Simulation summary

compound & symmetry & theory & remark & E_f [eV/atom] \\
\hline
KCaI3 & Cmcm, orthorhombic & vdW-DF-C09 & - & -2.1 \\
AgHgBiF6 & P3, trigonal & AM05 & doubtful: it includes the strain energy of another functional's geometry & -1.7 \\